With HSE06+D3(BJ), we obtain for a 2D sheet of ReTa2S5Se in Cm, #8 (2-layer-thick film) (remark: doubtful) a work function φ of 6.2 eV.
With r2SCAN+rVV10, we obtain for Al substituting for N in CuBC4N4 in P-43m (1 in 16) a ΔE_sub of 4.6 eV.
Calculations on vanadium replacing molybdenum in Mo2NbSi6 in C222, #21 (1-in-8 replacement) with GGA-PBEsol yield a ΔE_sub of 0.0 eV.
Calculations on BiAuTe3 in Cmc2_1, #36 with GGA-PBEsol (remark: doubtful: the gap is so narrow that the bands may be inverted) yield a directional harmonic mean hole mass ⟨1/m_h*⟩⁻¹ of 0.262 m_e.
Calculations on a neutral Br vacancy in a sheet of ZnBr2 (36-atom cell, Zn-rich) with HSE (remark: doubtful: it includes the strain energy of another functional's geometry) yield an E_f of 2.7 eV.
Calculations on tin replacing phosphorus (Sn(P)) in ordered AlP0.8Sb0.2 in I-4, #82 (1-in-16 replacement) with r²SCAN yield a unit-cell parameter a of 8.901 Å, a lattice parameter c of 5.674 Å, a ⟨d⟩ from the doped site to its 4 NNs of 2.624 Å and a relative change in mean atomic volume of 1.891 %.
With r2SCAN+rVV10, we obtain for a neutral cobalt vacancy defect (Vac(Co)) in CoMn4Ti5 in P4/mmm, #123 (vs. pure elements, 40 atoms/cell) (remark: doubtful: it includes the strain energy of another functional's geometry) an E_f of 2.3 eV.
With rVV10, we obtain for a 2D sheet of AgNCO in P2_1/m, #11 (3-layer-thick film) an IP of 7.4 eV.
Calculations on a neutral Cl-on-As antisite (site 1 of 2) in Ba4As2ClI in P2/m (32-atom cell, from the pure elements) with GGA-PBEsol yield an E_f of -1.2 eV.
Calculations on the (100) CaCs2Cl2I2 surface in I4/mmm, #139 (5.4 Å thick film) with GGA-PBEsol yield an E_vac − E_CBM of 1.6 eV.
Calculations on Hf substituting for Zr in ZrNiGe2 in P4/nmm (1 in 8) with r2SCAN+SOC yield a DOS within ~0.4 eV of E_F of 0.617 states/eV per atom.
With HSE, we obtain for silver replacing copper (Ag(Cu)) in CuMg5O6 in C2/m, #12 (1-in-4 replacement) (remark: doubtful: it includes the strain energy of another functional's geometry) a ΔE_sub of 2.4 eV.
With HSE, we obtain for antimony replacing tellurium (Sb(Te)) (next to 6 Ge) in SnGe3STe3 in Pm, #6 (1-in-12 replacement) a calculated E_gap (HOMO-LUMO) of 0.000 eV.
Calculations on Si substituting for Ga in In2GaP2Sb in Imm2 (1 in 5) with DFT-LDA yield a calculated E_gap (HOMO-LUMO) of 0.000 eV.
With HSEsol, we obtain for the (110) surface of Ti4RuAg in P4/mmm (6.4 Å film) a work function φ of 4.2 eV.
With r2SCAN+D3(BJ), we obtain for V2PtS6 in C2/m, #12 a cell volume per atom of 17 Å^3/atom.